First-principles data

L12 Pt3Zn (Pm-3m), (111) surface, 8.9 Å film by optB88-vdW -> E_vac − E_F 5.40 eV